First-principles data

Compound  Symmetry  Case  Method  Strain along the (110) plane normal [%]
B11 CuTi  -  ε_biax = -0.75% in the (110) plane  PBEsol  0.556
Fe3MnLa4Si4  P-4m2  ε_biax = +4.5% in the (110) plane  PBEsol  -1.467